Computed values

formula; space group; system; functional; result
RhRu2; #63; -0.8% uniaxial strain along [100]; r²SCAN; "longest distance from Rh to its first shell of neighbours 2.734 Å; mean transverse strain 0.194 %"
RhRu11; #38; -2.4% biaxial strain in the (010) plane; r²SCAN; "longest distance from Rh to its first shell of neighbours 2.750 Å; strain normal to the (010) plane 1.749 %"
RhCo3; P21/m; -3% biaxial strain in the (100) plane; LDA; "longest distance from Rh to its first shell of neighbours 2.648 Å; strain normal to the (100) plane 3.020 %"
RhCu2Al6; C2/m; at 5 GPa; r²SCAN; "longest distance from Rh to its first shell of neighbours 2.765 Å; change in volume -4.101 %"